Simulation summary

NbIr3 (space group Pm-3m) was studied in SevenNet-l3i5 (machine-learned potential), where its bulk modulus B equals 311 GPa. Within SevenNet-l3i5 (machine-learned potential), Pb2CGe (space group P-4m2) is found to have a bulk modulus B of 46 GPa. Within MACE-MPA-0 (machine-learned potential), HgCdSTe (space group P-4m2) is found to have a bulk modulus B of 38 GPa. CsBr (space group Pm-3m) (on the lattice of TlBr) was studied in DFT-r2SCAN, where its bulk modulus B equals 46 GPa. Measurements on unstrained CsBr (B2 (CsCl-type), Pm-3m) find a bulk modulus of 15.7 GPa. Within GFN1-xTB (tight binding), Al5GaAs6 (space group P31m) is found to have a bulk modulus B of 65 GPa. Within DFT-PBE, Cs3NbAl2C3 (space group P-62m) is found to have a bulk modulus B of 51 GPa. YScAlN3 (space group P3m1) was studied in DFT-PBE, where its bulk modulus B equals 190 GPa. GeH (space group P-3m1) was studied in DFT (LDA), where its bulk modulus B equals 28 GPa. Within PET-MAD-S 1.6 (machine-learned potential), In4GaSb3As2 (space group Imm2) is found to have a bulk modulus B of 48 GPa. In5GaN6 (space group P31m) was studied in DFT-PBEsol, where its bulk modulus B equals 143 GPa. Within DFT (LDA), In3PAs2 (space group P3m1) is found to have a bulk modulus B of 63 GPa. TaVW2 (space group P2/m) was studied in PET-OMat-S (machine-learned potential), where its bulk modulus B equals 234 GPa. EuRu2GaAs (space group I4mm) was studied in MACE-MPA-0 (machine-learned potential), where its bulk modulus B equals 94 GPa. Within DFT-PBE, Sn3As4 (space group P-43m) is found to have a bulk modulus B of 35 GPa. ZrNbCN (space group P4/mmm) was studied in PET-OMAD-S (machine-learned potential), where its bulk modulus B equals 257 GPa. Mg2Cd2SeTe3 (space group R3m) was studied in PET-MAD-S 1.6 (machine-learned potential), where its bulk modulus B equals 38 GPa.